Computed values

nitrogen substituting for oxygen near the interface of amorphous SiO2 on amorphous InGaZnO4, a-InGaZnO4 side of interface 1, d = 6.5 Å by r2SCAN meta-GGA (remark: one site in one model; a metastable level in HSE06; the glass itself may hold the carrier; the same calculation in HSE06 missed its lab check) -> (0/-1) charge transition level above the a-InGaZnO4 VBM 0.92 eV